DFT results

- reaction CO* → C* + O* on Al/Ni-terminated NiAl(110) precovered with 8.5 CO per nm², lateral cell area: 0.94 nm²: rev-vdW-DF2 (remark: the barrier may be too high, as the path starts above the reactants' lowest state; the saddle has no imaginary mode on a rigid slab; the surface itself rearranges; the saddle is mainly another motion than the bond's breaking) C-O bond length in the transition state (breaking bond) 1.47 Å, net Bader charge on the adsorbate in the activated complex -1.90 e, ΔZPE‡ (forward) -0.04 eV
- the gas-phase silylation Nb(CH3)3Cl2 + SiH4 → Nb(SiH3)(CH3)3Cl + HCl: PW6B95-D3(BJ)//ωB97X-D3(BJ) (remark: not checked against measurements) 298 K reaction enthalpy 155.7 kJ mol⁻¹
- zinc blende GeSi, substitutional Gd on the Ge site: DFT (r2SCAN) Q_Bader(Gd), q = +1 1.49 e, Q_Bader(Gd), q = 0 1.49 e, Q_Bader(Gd), q = -1 1.51 e
- gas-phase reaction NbF5(SMe2) → NbF5 + Me2S: PBE0-D3(BJ) Nb-S bond length to the leaving ligand in the reactant 2.733 Å, total bond order to the leaving ligand (Wiberg-Mayer analysis) 0.36, relaxed bond stiffness (inverse compliance) of the bond being cleaved 72 N/m, total Bader charge of the departing ligand in the reactant complex 0.17 e, electronic dissociation energy with fragments kept at their geometries in the reactant 125 kJ mol⁻¹
- wurtzite aluminum nitride, B–Mg complex (B_Al–Mg_Al), energetically preferred configuration in each charge state: DFT (r2SCAN) (remark: not checked against measurements) lowest eigenvalue of the elastic dipole tensor in charge state +1, with the Fermi level at the VBM (positive for lattice expansion) -3.2 eV, middle eigenvalue of the elastic dipole tensor, charge state +1, EF at the valence band maximum (positive for lattice expansion) -1.1 eV, highest principal component of the elastic dipole tensor, P_max (charge state +1, Fermi level at the valence band maximum, positive for expansion of the host) 6.6 eV
- tantalum (Ta) (Im-3m), In at a substitutional site: DFT (r2SCAN) relaxation volume V_rel calculated with a supercell of 216 lattice sites 3.0 Å^3, nearest defect atom–Ta distance 2.95 Å, net atomic charge of the In defect atom from Bader analysis -0.65 e
- SiI4 adsorbed on α-cristobalite SiO2(101) with a mixed termination of 2.4 trimethylsiloxy and 2.4 OH nm⁻², adsorbed as the whole molecule, 0.61 per square nanometre: r2SCAN+rVV10 (remark: distant slab atoms move, so it may depend on the cell's size; one of several forms of this termination) deformation energy of the surface 0.05 eV, adsorbate contribution to the deformation energy 0.01 eV, E_int between the deformed adsorbate and surface -0.57 eV, nonlocal correlation contribution to the adsorption energy (dispersion) -0.47 eV, ΔE_ZPE on adsorption 0.01 eV, highest adsorbate harmonic frequency 407 1/cm
- gas-phase dissociation ZnMePh⁺ → ZnMe + Ph⁺: ωB97M-V//ωB97X-D3(BJ) (remark: not checked against measurements) fragmentation energy at 0 K 3.05 eV
- a-C:H with a hydrogen content of 36 at.% (simulation cell C96H54), one He atom, lowest-energy site in one cell, centered 2.77 Å from the nearest atom of the pristine glass, shortest contact He–H 2.77 Å: rev-vdW-DF2 on r2SCAN+rVV10 geometries (remark: not checked against measurements; the glass is a bond-switching model) binding energy of the dissolved species in the host (free gas as zero, negative if bound) -0.06 eV
- [WOF5]- in aqueous media, geometry: octahedral, multiplicity: 1: B3LYP-D4/C-PCM with no outer waters shortest tungsten–fluorine bond length 1.898 Å, maximum W–F bond length 1.995 Å, length of the terminal W–oxo bond 1.717 Å
- single gas-phase pair of neutral Li and N atoms, ΔE = E_pair − ΣE_atom, lowest electronic state identified: scalar-relativistic PBE0 (remark: not checked against measurements) E_int at R = 0.6 Å 35.42 eV, E_int at R = 0.7 Å 22.62 eV, E_int at R = 0.8 Å 15.16 eV, E_int at R = 0.9 Å 10.24 eV, E_int at R = 1 Å 6.818 eV, E_int at R = 1.1 Å 4.368 eV
- the (11-28)[1-100] symmetric tilt grain boundary in hcp Ru: DFT-PBEsol (remark: the same calculation in r2SCAN missed its lab check) grain boundary formation energy 2.265 J m-2
- α-aluminum oxide (R-3c), C–H complex (C_Al–H_i), charge +2, C1 symmetry, local vibrational mode: the 2nd highest of 6: DFT (r2SCAN) (remark: may depend on the cell's size and k-points) kinetic energy distribution (KED) fraction for the C atom in the defect 0.74, fractional contribution to the mode's kinetic energy from the larger contributor of 2 oxygen atoms 1.29 Å from the defect's carbon 0.12, mode kinetic energy fraction on O at 1.29 Å from the defect C atom (lower value of 2 such neighbors) 0.12, angle of the mode eigenvector to the crystallographic c axis at the defect's carbon atom 90 degrees
- cubic STO (Pm-3m), substitutional N on the O site, using elemental reference phases for the atomic chemical potentials: rev-vdW-DF2 with HSE06 band edges (remark: not checked against measurements) formation energy with the Fermi level at midgap 4.87 eV, defect charge state q (EF at midgap) -1 e
- clean (-111)-oriented slab of monoclinic HfO2, reaction Hf* + H(Me2amd)(g) → Hf(Me2amd)* + H* (on O) (Me2amd = N,N'-dimethylacetamidinate) at a top Hf atom (originally bonded to 6 O), A = 1.31 nm² per surface cell: HSE06-D3(BJ)//r2SCAN+rVV10 (remark: not checked against measurements) ligand uptake energy (negative = exothermic) -2.35 eV
- dissociative ionization of gas-phase NbF2Cl2 by electron impact to give NbFCl2⁺ + F + 2e⁻: PBE0-D3(BJ)//ωB97X-D3(BJ) (remark: not checked against measurements) thermochemical threshold Eth(0 K) 13.67 eV
- pristine Ir(111), surface Ir atom (bonded to 9 Ir, and to C of the adsorbate; 0.2 Å above the adsorbate-free surface's top heavy atom; one of 2 alike) beside the adsorbed product of the step W(CO)5* → W(CO)4* + CO* (earlier: W(CO)6 dissociates at its bond to CO), θ = 0.98 nm⁻²: r2SCAN ΔSCF on r2SCAN+rVV10 geometries (remark: its lab check passed, but had no case like this; the product may have lower forms) Ir 4f7/2 binding energy (referenced to the Fermi level, calibrated to one measured line) 61.10 eV, Ir 4f7/2 binding energy shift relative to the substrate peak 0.30 eV, initial-state contribution to the substrate-referenced iridium 4f7/2 binding-energy shift -0.05 eV, final-state contribution to the Ir 4f7/2 core-level shift relative to the substrate peak 0.35 eV
- gas-phase reaction BH2(SiH3) → BH2 + SiH3: ωB97M-V//PBE0-D3(BJ) (remark: not checked against measurements) bond strength as the dissociation enthalpy at T = 298 K 366.3 kJ mol⁻¹, Gibbs free energy of reaction at 298 K and 1 bar 325 kJ mol⁻¹, Gibbs free energy of reaction at 500 K and 1 bar 296 kJ mol⁻¹, Gibbs free energy of reaction at 700 K and 1 bar 267 kJ mol⁻¹
- the reaction Al(CH3)2Br* → Al(CH3)Br* + CH3* on Al/Sc-terminated Al3Sc(111): harmonic transition-state theory on optB88-vdW//rev-vdW-DF2 (remark: the same calculation in rev-vdW-DF2 missed its lab check on barriers) base-10 logarithm of the forward reaction rate constant in s⁻¹ at 200 °C 7.2, base-10 logarithm of the forward reaction rate constant in s⁻¹ at 300 °C 8.1, base-10 logarithm of the forward reaction rate constant in s⁻¹ at 400 °C 8.7, base-10 logarithm of the per-site reverse rate constant in s⁻¹ at 300 °C and unit coverages 7.4, log10 of the reaction probability per incident gas molecule at 300 °C 0.0
- cubic yttria (Ia-3), substitutional H on the O site: hybrid DFT (HSE06) (remark: a further charge may be stable; this method missed its lab check) most positive stable charge 1 e, lowest thermodynamically stable charge state -1 e
- gas-phase reaction SbF3 + NH3 → SbF2(NH2) + HF: CCSD(T)//PBE0-D3(BJ) (remark: not checked against measurements; the saddle lies below the separated products; the barrier from the reactants' complex may be much higher) enthalpy of activation at 298 K (one step, relative to separated reactants) 32.8 kJ mol⁻¹
- gas-phase dissociative ionization e⁻ + Si(nPr)(OMe)2 → Si(OMe)2 + nPr⁺ (rearranged) + 2 e⁻: B2GP-PLYP-D3(BJ)//ωB97X-D3(BJ) (remark: not checked against measurements) thermochemical threshold Eth(0 K) 8.72 eV
- bare Mo(110), reaction MoO2(acac)2 → MoO(acac)2* + O* (MoO2(acac)2 = bis(acetylacetonato)dioxomolybdenum) at a full inhibitor layer of butanethiol (bound by BuSH → C4H9S* + ½ H2; 5.9 per nm²), less one molecule per cell,, 1.54 nm² cell: rev-vdW-DF2//r2SCAN+rVV10 (remark: not checked against measurements; the inhibitors move aside, over an unknown barrier; the top may be a constrained point on the way into the layer) saddle-point energy relative to the isolated reactants 1.97 eV, transition-state destabilization by the inhibitor (positive if raised), inhibited minus uninhibited surface at their respective best sites 7.68 eV
- low-density amorphous InGaZnO4 (5.24 g/cm³), O atom (bonded to 3 In and 1 Ga; 3.41 Å from the defect) at an O vacancy holding one H (charge -1; as H on metal; the missing O was bonded to 2 In and 1 Ga; nearest metals In at 1.6 Å, In at 2.0 Å, In at 2.9 Å, In at 3.5 Å and Ga at 3.5 Å): HSE06 on r2SCAN geometries (remark: such values missed their lab check; a learned potential made the glass; metals trap two of the electrons, and in HSE06 such forms are almost never as stable as charge +1) ¹⁷O quadrupolar coupling constant C_Q -3.39 MHz